Computed values

C<sub>5</sub>GeSi<sub>5</sub>Sn (No. 146), (0001)-plane biaxial strain: -2% by GGA-PBE => static dielectric constant 12.6
Hf2TiNbN4 (R3m) by PET-OMAD-S (machine-learned potential) => formation energy -1.74 eV per atom
intermetallic Co<sub>3</sub>Pt<sub>2</sub>Cu<sub>3</sub> (No. 99) by DFT-LDA => magnetic moment 0.68 μB per atom
FeO<sub>6</sub>Sr<sub>2</sub>Te (No. 225) by GGA-PBEsol (remark: doubtful) => density of states within about 0.2 eV of the Fermi level 0.295 states/eV per atom, spin polarisation near the Fermi level -91.90 %
strontium hafnium tin oxide Sr<sub>2</sub>HfSnO<sub>6</sub> (No. 83) by GGA-PBEsol => calculated smallest direct gap 3.679 eV
zinc-blende AlP (F-43m), +1.6% biaxial strain in the (001) plane by PBE+D3(BJ) => electron effective mass 0.34 electron masses
TaNbCo6 (P4/mmm) by GGA-PBE (remark: doubtful: it includes the strain energy of another functional's geometry) => formation energy -0.19 eV per atom
intermetallic TiMoRuCo (No. 47) by GGA-PBEsol => density of states within about 0.2 eV of the Fermi level 1.234 states/eV per atom, mean Fermi velocity 3.702 10⁵ m/s